Computed values

Boltzmann equation in r2SCAN predicts that Nb3NiBiPb3O13 [Pc, #7] (temperature: 300) has a mean fractional phonon linewidth ⟨Γ/ω⟩ at room temperature from r²SCAN of 6.1 % and an off-diagonal share of κ_lat at room temperature with the r2SCAN meta-GGA of 70 %.